Calculated properties

- alpha-elemental tin: PBE (remark: doubtful) mean density of states in a window of roughly ±0.2 eV centred on E_F 0.046 states/eV per atom